Calculated properties

When Sn2OF5 (space group C2/m) is calculated with r2SCAN meta-GGA, the ΔE(VB1–VB2) is 1.76 eV.
When orthorhombic Cs1 Pt1 Rb1 S2 (space group Imm2) is calculated with r2SCAN+rVV10, the ΔE(VB1–VB2) is 1.07 eV.
When monoclinic Br4 Cd1 Cs1 Rb1 (space group P2₁/m) is calculated with r2SCAN+rVV10, the ΔE(VB1–VB2) is 0.00 eV.
When rhombohedral Cl6 Pb1 Sn1 (space group R3̄) is calculated with r2SCAN+rVV10, the ΔE(VB1–VB2) is 0.30 eV.
We ran r2SCAN+rVV10 on orthorhombic As1 Ba1 Mg1 P1 Sr1 (space group Cmc2₁) and found that its ΔE(VB1–VB2) is 0.18 eV.
We ran r2SCAN meta-GGA on tetragonal Cs1 F8 Li1 U1 (space group I4̄) and found that its ΔE(VB1–VB2) is 0.09 eV.
We ran r2SCAN+rVV10 on C16H15NO3 (space group P-1) and found that its ΔE(VB1–VB2) is 0.00 eV.
When orthorhombic Ga1 Na1 O1 Se1 (space group Pmc2₁) is calculated with r2SCAN meta-GGA, the ΔE(VB1–VB2) is 0.00 eV.
We ran r2SCAN+rVV10 on monoclinic Ba2 Se4 Ti1 (space group P2₁/m) and found that its ΔE(VB1–VB2) is 0.01 eV.
When monoclinic Ge1 K3 Se3 (space group C2/m) is calculated with r2SCAN+rVV10, the ΔE(VB1–VB2) is 0.06 eV.
When monoclinic Ag1 Al1 O8 Se2 (space group C2/m) is calculated with r2SCAN meta-GGA, the ΔE(VB1–VB2) is 0.23 eV.
When Ga4SnSb2Se (space group I-42m) is calculated with r2SCAN+rVV10, the ΔE(VB1–VB2) is 0.03 eV.
When monoclinic Au1 Cl1 Cs4 I2 (space group P2/m) is calculated with r2SCAN+rVV10, the ΔE(VB1–VB2) is 0.39 eV.
We ran r2SCAN meta-GGA on monoclinic O6 Ti1 Y2 Zn1 (space group P2₁/c) and found that its ΔE(VB1–VB2) is 0.00 eV.
We ran r2SCAN meta-GGA on monoclinic Ba1 O3 Po1 (space group P2₁/m) and found that its ΔE(VB1–VB2) is 0.14 eV.
We ran r2SCAN+rVV10 on monoclinic Br4 Os1 Tb4 (space group C2/c) and found that its ΔE(VB1–VB2) is 0.00 eV.